Calculated properties

CsCl-type ScPd, wavelength: 633, thickness: 10 | r²SCAN | a* value 8 | CIE b* 28 | metric chroma (C*) 29 | solar absorptivity of a planar surface 37 % | visible light transmittance of a 10 nm thick film 60 % | hyperbolic bandwidth 0.00 eV
In9Ta4F24 [P-1], wavelength: 633, thickness: 10 | r2SCAN+rVV10 | a* value -2 | CIE b* 2 | metric chroma (C*) 3 | solar absorptivity of a planar surface 60 % | light transmittance τ_v of a layer of thickness 10 nm under daylight illumination 55 % | hyperbolic bandwidth 0.12 eV
K4Cd6As5 [I4/mmm], wavelength: 1550, thickness: 10 | r²SCAN | a* value 1 | CIE b* -2 | metric chroma (C*) 2 | solar absorptivity of a planar surface 66 % | light transmittance τ_v of a layer of thickness 10 nm under daylight illumination 39 % | hyperbolic bandwidth 0.49 eV
Mg2P [Fm-3m, #225], wavelength: 532, thickness: 10 | PBEsol | a* value -18 | CIE b* 52 | metric chroma (C*) 55 | solar absorptivity of a planar surface 34 % | light transmittance τ_v of a layer of thickness 10 nm under daylight illumination 58 % | hyperbolic bandwidth 0.00 eV
ZrCu2 [I4/mmm, #139], wavelength: 633, thickness: 10 | PBE | a* value 0.00 | CIE b* 9 | metric chroma (C*) 9 | solar absorptivity of a planar surface 44 % | visible light transmittance of a 10 nm thick film 26 % | hyperbolic bandwidth 0.00 eV
LiPtAl2 [Fm-3m, #225], wavelength: 800, thickness: 10 | PBEsol | a* value 43 | CIE b* -21 | metric chroma (C*) 48 | solar absorptivity of a planar surface 34 % | light transmittance τ_v of a layer of thickness 10 nm under daylight illumination 77 % | hyperbolic bandwidth 0.00 eV
half-Heusler MgPdSb, wavelength: 633, thickness: 10 | PBEsol | a* value 4 | CIE b* -28 | metric chroma (C*) 29 | solar absorptivity of a planar surface 39 % | light transmittance τ_v of a layer of thickness 10 nm under daylight illumination 72 % | hyperbolic bandwidth 0.00 eV
Sr3MnN3 [P63/m], wavelength: 800, thickness: 10 | r²SCAN | a* value -1 | CIE b* -1 | metric chroma (C*) 1 | solar absorptivity of a planar surface 74 % | light transmittance τ_v of a layer of thickness 10 nm under daylight illumination 62 % | hyperbolic bandwidth 0.59 eV
PdBeSi [F-43m, #216], wavelength: 532, thickness: 10 | PBEsol | a* value -6 | CIE b* 20 | metric chroma (C*) 21 | solar absorptivity of a planar surface 15 % | light transmittance τ_v of a layer of thickness 10 nm under daylight illumination 59 % | hyperbolic bandwidth 0.00 eV